Simulation summary

Compound; Space group; Theory; Density of states within about 0.4 eV of the Fermi energy [states/eV per atom]
ScHf5; P-62m; r2SCAN meta-GGA; 0.714